First-principles data

## HfS₂ (P-3m1) with V replacing 2.08% of the Hf atoms, i.e. 3.1×10²⁰ V atoms per cm³, neutral dopants periodically arranged in the layered bulk, cell fixed to the undoped r2SCAN+rVV10 one, spin-orbit interaction omitted
TASK on r²SCAN+rVV10 geometries results
remark: not checked against measurements
computed mean energy of the lowest majority-spin V d level in the gap (above the valence band edge): 0.020 eV
computed bottom of the lowest majority-spin V d level in the gap (above the valence band edge): -0.02 eV
computed top of the lowest majority-spin V d level in the gap (above the valence band edge): 0.040 eV
filling of the lowest majority-spin V d level in the gap: 100 %
share on V of the lowest majority-spin V d level in the gap: 66 %

## 3C-SiC (F-43m) with V on 3.12% of the C sites (1.5×10²¹ cm⁻³), periodic array of neutral dopants, at the undoped r2SCAN lattice, site symmetry 3m, no spin-orbit coupling
TASK on r²SCAN geometries results
remark: not checked against measurements; the valence band edge is ill-defined
computed mean energy of the lowest majority-spin V d level in the gap (above the valence band edge): 0.29 eV
computed bottom of the lowest majority-spin V d level in the gap (above the valence band edge): 0.10 eV
computed top of the lowest majority-spin V d level in the gap (above the valence band edge): 0.45 eV
filling of the lowest majority-spin V d level in the gap: 100 %
share on V of the lowest majority-spin V d level in the gap: 47 %